First-principles data

1. intermediate in the aqueous cleavage of the In-Sb bond of InCl2(H2O)-SbH2 (a cluster model of InSb) by acid hydrolysis with H3O⁺, 3 further explicit waters, etchant at 1 mol/L, hydrolysis; at this point: with the bond whole and no new group other than water on the metal: B3LYP-D4/C-PCM In–Sb distance to the leaving group 2.929 Å